| compound | method | remark | shortest adsorbate-surface Rh-Rh bond length [Å] | shortest adsorbate-to-substrate C–Rh bond distance [Å] | r(Rh–C) within the adsorbate [Å] | longest C-C bond length in the adsorbate [Å] |
|---|---|---|---|---|---|---|
| Rh(MeCp) adsorbed on Rh(100) | rev-vdW-DF2 | a ligand is bound by another atom than usual; an adsorbate's ring lies on the surface, and has nearly left its metal | 2.48 | 2.12 | 2.47 | 1.51 |